When the Ti_Hf-Hᵢ associate in monoclinic hafnium dioxide (P2₁/c) (charge +1, C1 symmetry) is calculated with HSE06 at r²SCAN's lattice, the H-O bond distance at the defect site is 0.970 Å and the d(H···O) from the defect H to the closest acceptor it faces is 2.094 Å.